DFT results

1. Co2Ni4Ga2C in P4/mmm, #123: DFT-r2SCAN mean Co Bader volume 10.2 Å³, mean Ni Bader volume 11.1 Å³, mean Ga Bader volume 11.7 Å³, mean C Bader volume 7.3 Å³
2. Cs3(SeO4)F in I4/mcm, #140: DFT-HSE06 computed bandgap energy 6.2 eV
3. CrPdPt4 in Pmmm, #47: DFT-r2SCAN avg. Bader charge (Cr) 1.10 e, avg. Bader charge (Pd) 0.13 e, avg. Bader charge (Pt) -0.31 e
4. Sc2Ga3 in Fdd2, #43: DFT-r2SCAN R(450 nm) 46 %, R(550 nm) 53 %, R(633 nm) 57 %, R(650 nm) 58 %
5. NiPt2In4 in R-3m: DFT-r2SCAN free-carrier plasma frequency 5.94 eV, rms band velocity at the Fermi level 7.35 ×10⁵ m/s, resistivity–mean free path product (ρλ) 10.7 ×10⁻¹⁶ Ω m², minimum plasma frequency 5.56 eV, maximum plasma frequency 6.12 eV, ρ × λ (best axis) 10.5 ×10⁻¹⁶ Ω m²
6. V3Mo(PO4)6 in P1, #1: r²SCAN+U site-resolved magnetic moment (Mo) 1.08 μ_B
7. Ba2CaTe2 in P4/mbm, #127: r²SCAN+rVV10 absorption cross section per unit volume of a small sphere in water from 400 to 700 nm 11 μm²/μm³, absorption cross section per unit volume of a small sphere in water from 700 to 1350 nm 8.7 μm²/μm³
8. Mn13Fe2 in P-1, #2: DFT-r2SCAN avg. Bader charge (Mn) 0.04 e, avg. Bader charge (Fe) -0.27 e
9. MnRh2Ga3 in P4/mmm, #123: DFT-r2SCAN CIELAB lightness 75, a* (CIELAB colour) 3, CIELAB b* 0.00, CIELAB chroma C* 3
10. CaNiCu2 in R3m, #160: DFT-r2SCAN unsigned quadrupole coupling constant (QCC) of Ni 11.6 MHz, frequency of the uppermost Ni NQR line 5.81 MHz
11. CeOI in P4/nmm, #129: r²SCAN+rVV10 unsigned quadrupole coupling constant (QCC) of I 69.1 MHz, frequency of the uppermost I NQR line 19.8 MHz
12. Y3Zn2Al3 in Cmcm: DFT-r2SCAN density of states at the Fermi level 0.46 per eV per atom
13. Cs(H3PO4)(H2PO4) in P21/c, #14: DFT-r2SCAN K/μ 2.27, speed of longitudinal sound waves 3.24 km/s, S-wave velocity V_S 1.71 km/s, Debye velocity 1.91 km/s, Θ_D 245 K, κ_L,min 0.69 W m⁻¹ K⁻¹
14. Rb2Ti(BO3)2 in R-3m, #166: DFT-r2SCAN average volume per atom 13 Å³ per atom
15. Na8ZrSi6O18 in R-3m, #166: DFT-r2SCAN average electron effective mass 0.54 m₀
16. LaFeO3 in P4mm, #99: r²SCAN+U computed bandgap energy 2.7 eV